First-principles data

| compound | space group | system | method | remark | result |
|---|---|---|---|---|---|
| ZnSnO2 | P4mm | - | PBEsol+D3(BJ) | without LO-TO splitting | top zone-centre optical mode 538 1/cm |
| BVO (BiVO4) | Cmmm | - | PET-OMAD-S (machine-learned potential) | - | VRH shear modulus G 68.71 GPa; modulus of elasticity (Hill average) 180.0 GPa |
| hexagonal cesium magnesium trichloride | - | +1% biaxial strain in the (0001) plane | PET-OMat-S+D3(BJ) (machine-learned potential) | - | average volume per atom 28.6 Å^3/atom |
| Hf4CN3 | C2/m | C2/m order with 42% unlike pairs | DFT (r2SCAN) | - | average volume per atom 11.7 Å^3/atom |
| calcium orthovanadate (Ca3V2O8) | C2/m | - | PBE+U | - | maximum local spin moment 0.000 Bohr magnetons |
| tungsten molybdenum nitride (WMo2N3) | P63/mmc | at 5 GPa | DFT (PBE) | - | density of states within about 0.4 eV of the Fermi energy 0.462 states/eV per atom |
| Co4GeSi3 | R3 | -1.5% biaxial strain in the (0001) plane | DFT (PBE) | - | ε⊥ (normal to the (0001) plane) 1.234 % |
| intermetallic FeCoNi2 | R3m | at 6 GPa | DFT (PBEsol) | - | volume change -2.595 % |